Computed values

α-cristobalite SiO2(101) with 4.9 single silanols per nm², band of the Ru-N stretch of NH2 bonded to N and Ru (mixed with the skeletal bend at NH bonded to N and Ru; one mode per cell) at the reacting site after the step O-Ru(EtCp)* + N2H4 → O-Ru(NHNH2)* + EtCpH (earlier: Ru(EtCp)(dmpd) binds at O-H and loses dmpd as Hdmpd; dmpd = 2,4-dimethylpentadienyl), 1.6 nm² cell by rev-vdW-DF2 (remark: such values missed their lab check in r2SCAN+rVV10; the product may have lower forms; less sure, as it couples to atoms that were held) => harmonic wavenumber 443 cm^-1